Relaxed structures from a DFT study of the P vacancy at the P core of the Lomer edge dislocation in InP (F-43m)

They can include metastable forms and reference structures, such as a clean host or a free molecule. Learned potentials proposed many of the starting structures, and made any amorphous part.

The defect in the dipole's cell (In280P279, charge -1), relaxed in r2SCAN:
559
Lattice="20.6708 -20.9767 -2.0937 20.6722 20.9767 2.0832 0 0 16.707" pbc="T T T"
In 20.743 -18.751 0
P 18.786 -17.179 0.003
P 22.895 -17.245 -0.004
In 21.27 -12.767 -0.003
In 25.406 -12.787 -0.005
In 17.204 -12.662 -0.005
In 13.13 -12.474 -0.014
P 23.351 -11.253 -0.005
P 27.559 -11.324 -0.006
P 19.277 -11.211 -0.003
P 11.022 -11.116 -0.006
P 15.226 -11.114 -0.005
In 8.951 -6.929 -0.002
In 13.087 -6.928 -0.003
In 17.177 -6.845 -0.003
In 21.187 -6.748 -0.005
In 25.345 -6.729 -0.006
In 29.581 -6.604 -0.007
In 33.786 -6.594 -0.008
P 11.018 -5.541 -0.003
P 6.934 -5.443 -0.002
P 15.103 -5.442 -0.003
P 19.11 -5.236 -0.004
P 23.217 -5.229 -0.005
P 27.392 -5.166 -0.007
P 35.955 -5.121 -0.008
P 31.682 -4.997 -0.008
In 9.653 -1.233 -0.003
In 12.387 -1.232 -0.002
In 5.749 -0.852 -0.001
In 1.622 -0.766 0
In 16.292 -0.849 -0.004
In 20.421 -0.768 -0.005
In 24.579 -0.743 -0.006
In 38.807 -0.731 -0.009
In 28.849 -0.536 -0.007
In 34.362 -0.059 -0.006
In 33.512 2.509 1.82
In 29.909 2.62 1.909
In 36.073 -3.533 2.027
In 31.679 -3.389 2.049
P 33.997 -1.914 1.95
P 31.759 4.293 1.993
P 20.248 -20.201 2.081
In 23.141 -15.773 2.086
In 19.023 -15.731 2.094
P 25.294 -14.296 2.084
P 21.127 -14.238 2.088
P 17.104 -14.108 2.075
In 19.287 -9.766 2.086
In 23.36 -9.754 2.085
In 27.552 -9.771 2.082
In 31.692 -9.771 2.08
In 11.02 -9.713 2.082
In 15.208 -9.713 2.085
P 8.924 -8.338 2.086
P 13.115 -8.336 2.085
P 17.26 -8.267 2.086
P 21.301 -8.226 2.085
P 25.443 -8.247 2.084
P 29.62 -8.172 2.078
In 11.019 -4.134 2.087
In 7.065 -4.028 2.089
In 14.972 -4.026 2.088
In 18.879 -3.773 2.086
In 22.989 -3.746 2.087
In 27.237 -3.65 2.081
P 9.069 -2.582 2.087
P 12.968 -2.582 2.087
P 5.262 -2.284 2.087
P 16.774 -2.282 2.084
P 20.855 -2.223 2.082
P 25.006 -2.21 2.079
P 38.363 -2.187 2.072
P 29.298 -2.091 2.05
In 8.517 2.015 2.088
In 13.53 2.017 2.086
In 4.239 2.189 2.09
In 17.812 2.191 2.086
In 21.986 2.224 2.086
In 26.077 2.266 2.075
In 37.351 2.296 2.072
P 11.024 3.226 2.087
P 6.48 3.625 2.088
P 15.569 3.626 2.086
P 19.83 3.731 2.085
P 23.958 3.779 2.085
P 27.842 4.03 2.07
P 35.544 4.014 2.056
In 8.95 8.035 2.087
In 13.097 8.037 2.086
In 17.309 8.195 2.085
In 21.443 8.214 2.084
In 25.511 8.314 2.081
In 29.594 8.489 2.072
P 11.023 9.637 2.086
P 15.155 9.658 2.086
P 19.36 9.734 2.085
P 23.437 9.768 2.083
P 27.497 9.852 2.081
In 25.533 14.129 2.082
In 21.516 14.238 2.084
In 17.342 14.286 2.085
P 23.599 15.74 2.083
P 19.485 15.761 2.084
P 35.952 -5.094 4.123
P 31.69 -4.993 4.134
In 28.956 -0.649 4.149
P 36.695 0.845 4.147
P 30.572 1.365 4.129
P 32.787 1.358 4.091
In 27.709 5.468 4.146
In 35.676 5.461 4.136
In 31.732 5.698 4.066
P 29.638 7.058 4.134
P 33.788 7.093 4.146
In 20.712 -18.758 4.171
P 22.872 -17.252 4.171
P 18.735 -17.21 4.171
In 21.265 -12.769 4.177
In 25.403 -12.787 4.172
In 17.193 -12.673 4.165
In 13.119 -12.494 4.156
P 23.347 -11.255 4.174
P 27.558 -11.325 4.17
P 19.268 -11.219 4.171
P 11.021 -11.124 4.167
P 15.214 -11.128 4.167
In 8.952 -6.934 4.177
In 13.085 -6.934 4.176
In 17.175 -6.848 4.177
In 21.186 -6.75 4.175
In 25.348 -6.727 4.173
In 29.586 -6.605 4.159
In 33.795 -6.59 4.156
P 11.019 -5.544 4.176
P 6.936 -5.447 4.177
P 15.101 -5.446 4.176
P 19.109 -5.238 4.175
P 23.217 -5.231 4.175
P 27.397 -5.164 4.17
In 9.651 -1.228 4.174
In 12.389 -1.227 4.175
In 1.58 -0.765 4.174
In 5.732 -0.849 4.175
In 16.309 -0.847 4.173
In 20.46 -0.765 4.17
In 24.67 -0.731 4.164
In 38.704 -0.715 4.159
In 34.406 -0.648 4.153
P 7.941 0.621 4.175
P 14.1 0.622 4.173
P 3.767 0.741 4.175
P 18.274 0.742 4.172
P 22.463 0.772 4.17
P 26.679 0.831 4.162
In 11.024 4.823 4.176
In 6.666 5.119 4.177
In 15.382 5.12 4.174
In 19.579 5.206 4.174
In 23.703 5.24 4.172
P 8.927 6.466 4.176
P 13.121 6.468 4.175
P 17.425 6.684 4.174
P 21.595 6.738 4.173
P 25.612 6.875 4.166
In 15.157 11.216 4.171
In 19.341 11.24 4.172
In 23.422 11.215 4.171
In 27.507 11.257 4.169
P 25.455 12.705 4.171
P 13.088 12.813 4.17
P 17.256 12.754 4.169
P 21.407 12.758 4.172
In 19.706 17.243 4.176
In 23.827 17.202 4.174
P 21.851 18.755 4.169
P 29.623 -8.171 6.25
In 36.123 -3.637 6.249
In 37.288 2.242 6.243
In 29.925 2.74 6.227
In 33.464 2.747 6.206
P 35.575 4.056 6.246
P 31.694 4.461 6.234
In 29.609 8.46 6.225
P 27.513 9.833 6.247
In 17.333 14.296 6.244
P 20.242 -20.205 6.26
In 23.132 -15.777 6.26
In 19.004 -15.749 6.26
P 21.113 -14.25 6.26
P 25.288 -14.299 6.259
P 17.109 -14.099 6.261
In 19.28 -9.773 6.262
In 23.361 -9.752 6.26
In 27.554 -9.77 6.256
In 31.695 -9.769 6.254
In 11.018 -9.728 6.262
In 15.201 -9.728 6.261
P 8.927 -8.346 6.263
P 13.112 -8.346 6.262
P 17.252 -8.277 6.262
P 21.296 -8.231 6.262
P 25.445 -8.246 6.261
In 11.02 -4.132 6.263
In 7.066 -4.025 6.263
In 14.974 -4.023 6.262
In 18.887 -3.769 6.261
In 23.004 -3.737 6.259
In 27.253 -3.649 6.257
In 31.682 -3.486 6.251
P 9.071 -2.58 6.262
P 12.969 -2.58 6.263
P 5.261 -2.283 6.264
P 16.779 -2.281 6.261
P 20.867 -2.221 6.259
P 25.03 -2.202 6.257
P 38.348 -2.193 6.25
P 29.351 -2.103 6.255
P 34.019 -2.098 6.255
In 8.509 2.014 6.264
In 13.536 2.016 6.262
In 4.221 2.187 6.264
In 17.823 2.189 6.261
In 22.002 2.219 6.259
In 26.095 2.246 6.252
P 11.023 3.224 6.263
P 6.468 3.622 6.264
P 15.577 3.624 6.262
P 19.843 3.727 6.261
P 23.977 3.77 6.259
P 27.814 4.054 6.251
In 8.949 8.035 6.264
In 13.098 8.038 6.262
In 17.311 8.195 6.261
In 21.446 8.214 6.261
In 25.516 8.31 6.253
P 11.023 9.638 6.262
P 15.157 9.66 6.26
P 19.363 9.733 6.26
P 23.442 9.765 6.258
In 25.537 14.123 6.264
In 21.517 14.235 6.262
P 23.603 15.735 6.262
P 19.486 15.759 6.263
In 20.713 -18.758 8.349
P 22.872 -17.252 8.348
P 18.735 -17.21 8.349
In 21.266 -12.77 8.344
In 25.405 -12.786 8.345
P 23.348 -11.256 8.345
P 27.56 -11.322 8.346
In 8.953 -6.934 8.349
In 13.087 -6.933 8.347
In 17.178 -6.847 8.347
In 21.19 -6.746 8.347
In 25.352 -6.724 8.347
In 29.581 -6.625 8.346
In 33.801 -6.619 8.345
P 11.02 -5.544 8.349
P 6.937 -5.446 8.35
P 15.102 -5.444 8.349
P 19.112 -5.237 8.347
P 23.223 -5.225 8.347
P 27.405 -5.161 8.346
P 35.972 -5.147 8.345
P 31.689 -5.033 8.346
In 16.312 -0.846 8.349
In 20.466 -0.765 8.348
In 24.676 -0.733 8.347
In 38.705 -0.728 8.344
In 28.961 -0.64 8.346
In 34.42 -0.632 8.346
P 18.279 0.741 8.349
P 22.471 0.772 8.348
P 26.687 0.83 8.347
P 36.694 0.835 8.344
P 30.581 1.379 8.345
P 32.808 1.386 8.344
In 19.582 5.204 8.349
In 23.705 5.235 8.348
In 27.701 5.48 8.346
In 35.684 5.48 8.345
In 31.698 5.791 8.344
P 21.596 6.737 8.35
P 25.604 6.881 8.347
P 29.596 7.107 8.345
P 33.796 7.113 8.345
In 15.161 11.217 8.346
In 19.341 11.244 8.344
In 23.427 11.212 8.348
In 27.522 11.231 8.346
P 25.47 12.688 8.347
P 13.092 12.816 8.339
P 17.256 12.762 8.336
P 21.411 12.756 8.35
In 19.704 17.25 8.348
In 23.825 17.206 8.348
P 21.847 18.757 8.347
In 17.193 -12.674 8.357
In 13.119 -12.494 8.367
P 19.268 -11.221 8.351
P 11.021 -11.125 8.357
P 15.214 -11.128 8.355
In 9.651 -1.227 8.35
In 12.39 -1.226 8.351
In 1.577 -0.764 8.353
In 5.73 -0.848 8.352
P 7.94 0.621 8.352
P 14.102 0.622 8.35
P 3.764 0.74 8.353
In 11.023 4.824 8.351
In 6.662 5.117 8.352
In 15.384 5.12 8.35
P 8.925 6.466 8.352
P 13.122 6.468 8.351
P 17.426 6.685 8.35
P 20.249 -20.202 10.439
In 23.142 -15.773 10.433
In 19.024 -15.732 10.427
P 25.295 -14.295 10.434
P 21.128 -14.239 10.432
P 17.105 -14.108 10.448
In 19.287 -9.767 10.435
In 23.362 -9.754 10.433
In 27.554 -9.771 10.437
In 31.695 -9.77 10.437
In 11.021 -9.714 10.442
In 15.209 -9.713 10.437
P 8.924 -8.338 10.439
P 13.116 -8.337 10.438
P 17.261 -8.268 10.435
P 21.302 -8.227 10.433
P 25.446 -8.247 10.433
P 29.623 -8.171 10.443
In 11.02 -4.133 10.437
In 7.065 -4.026 10.437
In 14.975 -4.024 10.437
In 18.887 -3.77 10.436
In 23.004 -3.738 10.436
In 27.252 -3.649 10.437
In 36.123 -3.637 10.441
In 31.682 -3.486 10.441
P 9.071 -2.581 10.437
P 12.969 -2.581 10.438
P 5.261 -2.283 10.44
P 16.779 -2.282 10.437
P 20.866 -2.221 10.437
P 25.03 -2.203 10.438
P 38.348 -2.193 10.437
P 29.35 -2.102 10.437
P 34.019 -2.098 10.436
In 8.509 2.014 10.44
In 13.536 2.016 10.438
In 4.222 2.186 10.442
In 17.823 2.189 10.437
In 22.001 2.219 10.437
In 26.095 2.246 10.443
In 37.288 2.242 10.444
P 11.023 3.224 10.439
P 6.468 3.622 10.44
P 15.577 3.624 10.438
P 19.843 3.727 10.437
P 23.977 3.77 10.437
P 27.814 4.054 10.44
P 35.575 4.056 10.443
In 8.95 8.038 10.439
In 13.099 8.041 10.438
In 17.31 8.199 10.437
In 21.442 8.218 10.435
In 25.516 8.309 10.441
P 11.024 9.643 10.439
P 15.157 9.665 10.438
P 19.358 9.742 10.437
P 23.442 9.764 10.437
P 27.512 9.833 10.445
In 25.538 14.123 10.43
In 21.518 14.239 10.436
In 17.355 14.266 10.438
P 23.604 15.737 10.434
P 19.486 15.762 10.437
In 29.925 2.74 10.463
In 33.464 2.747 10.48
P 31.694 4.461 10.454
In 29.608 8.461 10.464
In 20.744 -18.751 12.521
P 18.786 -17.18 12.518
P 22.896 -17.245 12.523
In 21.27 -12.767 12.523
In 25.407 -12.787 12.523
In 17.204 -12.663 12.528
In 13.13 -12.474 12.537
P 23.352 -11.254 12.522
P 27.56 -11.324 12.524
P 19.277 -11.212 12.525
P 11.022 -11.116 12.53
P 15.226 -11.114 12.527
In 8.951 -6.93 12.527
In 13.087 -6.929 12.526
In 17.179 -6.845 12.524
In 21.188 -6.749 12.522
In 25.349 -6.728 12.521
In 29.587 -6.605 12.533
In 33.795 -6.591 12.535
P 11.019 -5.542 12.526
P 6.934 -5.444 12.526
P 15.104 -5.443 12.525
P 19.112 -5.236 12.524
P 23.219 -5.231 12.521
P 27.397 -5.164 12.523
In 9.651 -1.229 12.526
In 12.389 -1.228 12.527
In 1.58 -0.766 12.532
In 5.732 -0.85 12.529
In 16.309 -0.848 12.526
In 20.46 -0.766 12.527
In 24.669 -0.731 12.531
In 38.705 -0.716 12.528
In 28.956 -0.649 12.543
In 34.408 -0.648 12.539
P 7.941 0.621 12.528
P 14.1 0.621 12.526
P 3.767 0.74 12.531
P 18.274 0.741 12.525
P 22.463 0.772 12.526
P 26.678 0.83 12.532
P 36.696 0.845 12.54
In 11.025 4.825 12.526
In 6.667 5.119 12.527
In 15.382 5.122 12.525
In 19.578 5.207 12.524
In 23.701 5.241 12.523
In 27.709 5.468 12.546
P 8.928 6.468 12.527
P 13.121 6.47 12.526
P 17.424 6.686 12.525
P 21.593 6.74 12.522
P 25.612 6.875 12.528
P 33.788 7.093 12.543
In 15.16 11.217 12.531
In 19.338 11.243 12.531
In 23.421 11.215 12.523
In 27.507 11.257 12.523
P 25.455 12.704 12.521
P 13.091 12.816 12.539
P 17.254 12.762 12.54
P 21.406 12.758 12.523
In 19.704 17.25 12.526
In 23.826 17.204 12.523
P 21.848 18.756 12.525
P 35.951 -5.093 12.568
P 31.69 -4.993 12.558
P 30.571 1.366 12.561
P 32.786 1.357 12.596
In 35.677 5.462 12.553
In 31.73 5.701 12.62
P 29.636 7.059 12.556
P 20.312 -20.192 14.614
In 23.146 -15.772 14.613
In 19.028 -15.726 14.614
P 25.298 -14.295 14.612
P 21.134 -14.236 14.613
P 17.118 -14.094 14.615
In 19.288 -9.766 14.614
In 23.362 -9.754 14.612
In 27.553 -9.771 14.613
In 31.693 -9.771 14.612
In 11.02 -9.708 14.616
In 15.211 -9.709 14.614
P 8.923 -8.335 14.616
P 13.117 -8.334 14.615
P 17.263 -8.265 14.614
P 21.303 -8.226 14.613
P 25.444 -8.247 14.611
P 29.621 -8.172 14.615
In 11.019 -4.133 14.615
In 7.065 -4.027 14.615
In 14.973 -4.026 14.614
In 18.88 -3.773 14.613
In 22.99 -3.746 14.609
In 27.237 -3.65 14.613
In 31.678 -3.389 14.644
P 9.069 -2.581 14.614
P 12.969 -2.582 14.615
P 5.262 -2.283 14.618
P 16.775 -2.281 14.615
P 20.856 -2.222 14.616
P 25.006 -2.21 14.616
P 38.362 -2.187 14.616
P 29.297 -2.091 14.643
In 8.517 2.014 14.615
In 13.531 2.016 14.614
In 4.24 2.189 14.616
In 17.812 2.191 14.611
In 21.986 2.224 14.61
In 26.076 2.266 14.619
In 37.353 2.293 14.616
P 11.024 3.226 14.614
P 6.48 3.625 14.616
P 15.569 3.626 14.614
P 19.83 3.731 14.612
P 23.958 3.779 14.61
P 27.842 4.029 14.622
P 35.55 4.017 14.635
In 8.95 8.035 14.616
In 13.098 8.038 14.616
In 17.309 8.195 14.615
In 21.443 8.214 14.613
In 25.51 8.315 14.612
In 29.595 8.489 14.619
P 11.023 9.638 14.618
P 15.156 9.66 14.617
P 19.36 9.734 14.616
P 23.437 9.768 14.612
P 27.497 9.852 14.612
In 25.533 14.129 14.61
In 21.515 14.236 14.612
In 17.332 14.296 14.633
P 23.598 15.739 14.611
P 19.485 15.759 14.612
In 36.073 -3.532 14.665
P 33.997 -1.912 14.742
P 31.755 4.298 14.695
In 29.91 2.62 14.783
In 33.515 2.522 14.854
P 7.952 0.623 16.705
P 14.09 0.623 16.704
P 3.795 0.744 16.707
P 18.25 0.744 16.702
P 22.407 0.776 16.702
P 26.544 0.822 16.701
P 36.884 0.875 16.698
P 30.676 1.155 16.7
In 11.024 4.823 16.704
In 6.669 5.119 16.706
In 15.381 5.12 16.703
In 19.576 5.206 16.702
In 23.697 5.241 16.701
In 27.691 5.469 16.699
In 35.7 5.472 16.701
In 31.705 5.764 16.7
P 8.929 6.467 16.705
P 13.12 6.468 16.704
P 17.422 6.684 16.703
P 21.589 6.739 16.702
P 25.601 6.882 16.7
P 29.602 7.086 16.699
P 33.799 7.103 16.698
In 15.157 11.215 16.706
In 19.34 11.24 16.704
In 23.421 11.215 16.701
In 27.506 11.259 16.7
P 25.453 12.707 16.7
P 13.088 12.813 16.708
P 17.255 12.754 16.708
P 21.406 12.758 16.702
In 19.706 17.244 16.699
In 23.826 17.204 16.7
P 21.85 18.757 16.705
